First-principles data

Crystal, Case, Functional, Remark, Ga 1s XPS binding energy shift (initial-state approximation) referenced to the mean of all Ga sites in the defect-free film [eV], "Initial-state contribution to the Ga 1s binding energy shift, referenced to the same atom with no defect present [eV]"
amorphous InGaZnO4 of low density (4.75 g/cm³), "Ga atom (bonded to 4 O; 2.51 Å from the defect) at interstitial H (charge +1; as a hydroxyl; nearest metals Ga at 2.5 Å, Ga at 2.5 Å, Zn at 2.6 Å, In at 2.9 Å and In at 3.2 Å)", r2SCAN, "not checked against measurements; a learned potential made the glass; the structure isn't a minimum in HSE06; without the cell's charged background, about 0.2 eV higher per unit of positive charge; with the core hole its sign may differ", 0.12, 0.28
glassy Ga2O3, "Ga atom (bonded to 4 O; 2.76 Å from the defect) at an O vacancy holding one H (charge -1; as H on metal; the missing O was bonded to 3 Ga; nearest metals Ga at 1.7 Å, Ga at 1.9 Å, Ga at 2.3 Å, Ga at 3.4 Å and Ga at 3.6 Å)", r2SCAN, "not checked against measurements; a learned potential made the glass; metals trap two of the electrons, and in HSE06 such forms are almost never as stable as charge +1; without the cell's charged background, about 0.2 eV higher per unit of positive charge; with the core hole its sign may differ", 0.01, 0.07